| compound | space group | system | method | remark | magnetic moment per atom [Bohr magnetons per atom] |
|---|---|---|---|---|---|
| Ir8Rh | - | slab cut parallel to the (100) plane, roughly 8 Å in thickness, a {110} face of the cubic parent, outermost iridium substituted with nickel | PBEsol | - | 0.2 |
| Li2NiO2 | P-3m1 | - | PBEsol | - | 0.4 |
| BaPbFeNbO6 | F-43m, No. 216 | - | BLYP | - | 0.5 |
| Gd2Tl | P63/mmc, No. 194 | - | MS-B86bl | - | 5.1 |
| MoSn2O6 (001) | P42/mnm, No. 136 | 19.4 Å thick film | LDA | - | 0.1 |
| MnNi3 (100) | I4/mmm, No. 139 | 7.0 Å thick film | PBEsol | not the ground state; doubtful | 1.3 |
| Sc3RhCo2 (110) | P4/mmm, No. 123 | 8.8 Å thick film | HSE06 | - | 0.2 |
| Sb2CrS6 | C2/m, No. 12 | - | BEEF-vdW | - | 0.3 |
| SrRuFeGe2 | I-4m2 | - | r²SCAN | - | 0.5 |
| V2TiMoO8 | Cmm2 | - | PBEsol | - | 0.3 |
| CrSeI | P21/m, No. 11 | 2D sheet, 2-layer slab | LDA | - | 1.0 |
| Fe8Si (101) | I4/mmm, No. 139 | 6.2 Å thick film | PBEsol | - | 2.1 |
| BaCoGe | P4/nmm, No. 129 | - | HSEsol | - | 0.1 |
| RuCoCu2 (110) | P4/mmm, No. 123 | 7.1 Å thick film | HSE06 | - | 1.0 |
| beta-RbCrCl3 (110) | C2/m, No. 12 | 12.0 Å thick film | HSE06 | not the ground state | 0.8 |
| Fe3AlGe (10-11) | R-3m, No. 166 | 4.2 Å thick film | HSE06 | - | 1.6 |
| MnNi2Al3 | - | slab cut parallel to the (110) plane, thickness: approx. 8 Å | PBEsol | - | 0.5 |
| VSn2PtS7Te | Cm, No. 8 | - | HSE06 | - | 0.1 |
| MnCo3 (0001) | R-3m, No. 166 | 3.9 Å thick film | PBEsol | doubtful: the cells may be in different spin or electronic states, so their differences needn't come from the stated change | 2.1 |
| Sc8MnFeAl6 | I4/mmm | - | r²SCAN | - | 0.3 |
| Mg2Co3CuO6 | Pm, No. 6 | - | HSE06 | not the ground state; doubtful | 0.7 |
| IrCo4Ni3 | P3m1 | (11-20) surface, 6.3 Å film | r²SCAN | - | 1.3 |
| MnFe2Ga (010) | Immm, No. 71 | 8.0 Å thick film | HISS | - | 2.4 |
| CsMnInCl6 | P312 | (11-20) surface, 6.5 Å film | vdW-DF2 | - | 0.6 |
| Ti2Pd2Sn (10-11) | R-3m, No. 166 | 11.1 Å thick film | HSE06 | - | 0.5 |
| RbHoS2 (11-20) | R-3m, No. 166 | 6.0 Å thick film | PBEsol | not the ground state | 1.0 |
| orthorhombic bismuth manganese trioxide (100) | - | 8.4 Å thick film | PBEsol | - | 0.8 |
| RhCoZnSn (110) | F-43m, No. 216 | 4.3 Å thick film | HSE06 | - | 0.5 |
| NbWCo10Pt2Al2 | Imm2, No. 44 | - | PBEsol | - | 0.5 |
| MnFe2Ni3 | C2/m | (100) surface, 11.1 Å film | r²SCAN | - | 2.0 |
| YScMn2CSi2 (010) | Cm, No. 8 | 5.5 Å thick film | optB88-vdW | - | 0.5 |
| GeCr2VSe2S4 | P1, No. 1 | - | r²SCAN | - | 0.7 |